Simulation summary

Y₂ZnMnO₆ (P2₁/c) | r²SCAN+U shifted to the HSE06 gap | refractive index n (λ → ∞) 2.21 | high-frequency dielectric constant 4.88 | n at 589 nm 2.29 | double refraction at long wavelengths 0.045 | refractive-index anisotropy at 589 nm 0.052 | reciprocal dispersive power 19
BaB₂S₆ (Cmce) | r²SCAN shifted to the HSE06 gap | refractive index n (λ → ∞) 2.21 | high-frequency dielectric constant 4.90 | n at 589 nm 2.29 | double refraction at long wavelengths 0.067 | refractive-index anisotropy at 589 nm 0.081 | reciprocal dispersive power 21
C₅H₇Cl₂N₅ (Pnma) | r²SCAN+rVV10 shifted to the HSE06 gap | refractive index n (λ → ∞) 1.81 | high-frequency dielectric constant 3.27 | n at 589 nm 1.86 | double refraction at long wavelengths 0.367 | refractive-index anisotropy at 589 nm 0.410 | reciprocal dispersive power 21
C₁₆H₈Cl₂N₆NiO₄ (P1̄) | r²SCAN+rVV10 shifted to the HSE06 gap | refractive index n (λ → ∞) 1.98 | high-frequency dielectric constant 3.91 | n at 589 nm 2.10 | double refraction at long wavelengths 0.545 | refractive-index anisotropy at 589 nm 0.695 | absorption threshold for vertical transitions at α = 1 μm⁻¹ 2.15 eV
ZnMoF₅ (P2₁/c) | r²SCAN+U shifted to the HSE06 gap | refractive index n (λ → ∞) 1.57 | high-frequency dielectric constant 2.47 | n at 589 nm 1.59 | double refraction at long wavelengths 0.018 | refractive-index anisotropy at 589 nm 0.017 | reciprocal dispersive power 52
PbEuZr₂O₆ (Imm2) | r²SCAN shifted to the HSE06 gap | refractive index n (λ → ∞) 2.27 | high-frequency dielectric constant 5.17 | n at 589 nm 2.53 | double refraction at long wavelengths 0.019 | refractive-index anisotropy at 589 nm 0.022 | absorption threshold for vertical transitions at α = 1 μm⁻¹ 1.94 eV
La₂TiP₂N₆ (R3̄m) | r²SCAN shifted to the HSE06 gap | refractive index n (λ → ∞) 2.72 | high-frequency dielectric constant 7.42 | n at 589 nm 2.93 | double refraction at long wavelengths 0.148 | refractive-index anisotropy at 589 nm 0.132 | absorption threshold for vertical transitions at α = 1 μm⁻¹ 2.57 eV
SrY₂Si₂S₈ (Cc) | r²SCAN shifted to the HSE06 gap | refractive index n (λ → ∞) 2.28 | high-frequency dielectric constant 5.18 | n at 589 nm 2.37 | double refraction at long wavelengths 0.051 | refractive-index anisotropy at 589 nm 0.055 | reciprocal dispersive power 19
BaPtO₃ (P6₃mc) | r²SCAN shifted to the HSE06 gap | refractive index n (λ → ∞) 2.17 | high-frequency dielectric constant 4.73 | n at 589 nm 2.24 | double refraction at long wavelengths 0.272 | refractive-index anisotropy at 589 nm 0.300 | reciprocal dispersive power 24
Cs₂LiInSb₂ (Ibam) | r²SCAN+rVV10 shifted to the HSE06 gap | refractive index n (λ → ∞) 2.86 | high-frequency dielectric constant 8.18 | n at 589 nm 3.50 | double refraction at long wavelengths 0.275 | refractive-index anisotropy at 589 nm 0.421 | absorption threshold for vertical transitions at α = 1 μm⁻¹ 1.66 eV
C₁₆H₁₄IN₅ (P2₁) | r²SCAN+rVV10 shifted to the HSE06 gap | refractive index n (λ → ∞) 1.77 | high-frequency dielectric constant 3.14 | n at 589 nm 1.81 | double refraction at long wavelengths 0.172 | refractive-index anisotropy at 589 nm 0.192 | reciprocal dispersive power 27
C₆H₆Br₂O₃ (C2/c) | r²SCAN+rVV10 shifted to the HSE06 gap | refractive index n (λ → ∞) 1.78 | high-frequency dielectric constant 3.19 | n at 589 nm 1.83 | double refraction at long wavelengths 0.185 | refractive-index anisotropy at 589 nm 0.206 | reciprocal dispersive power 23
Tc2O5F4 (P21/c) | r²SCAN+rVV10 shifted to the HSE06 gap | refractive index n (λ → ∞) 2.01 | high-frequency dielectric constant 4.03 | n at 589 nm 2.08 | double refraction at long wavelengths 0.262 | refractive-index anisotropy at 589 nm 0.300 | reciprocal dispersive power 18
Tl₃Ac₂BiS₆ (C2/m) | r²SCAN shifted to the HSE06 gap+SOC | refractive index n (λ → ∞) 2.86 | high-frequency dielectric constant 8.19 | n at 589 nm 3.62 | double refraction at long wavelengths 0.018 | refractive-index anisotropy at 589 nm 0.232 | absorption threshold for vertical transitions at α = 1 μm⁻¹ 2.07 eV
TlGdSiSe₄ (P2₁) | r²SCAN+rVV10 shifted to the HSE06 gap | refractive index n (λ → ∞) 2.60 | high-frequency dielectric constant 6.78 | n at 589 nm 2.80 | double refraction at long wavelengths 0.044 | refractive-index anisotropy at 589 nm 0.048 | reciprocal dispersive power 9.8
barysilite (Pb₈MnSi₆O₂₁) | r²SCAN+U shifted to the HSE06 gap | refractive index n (λ → ∞) 1.98 | high-frequency dielectric constant 3.93 | n at 589 nm 2.03 | double refraction at long wavelengths 0.019 | refractive-index anisotropy at 589 nm 0.023 | reciprocal dispersive power 28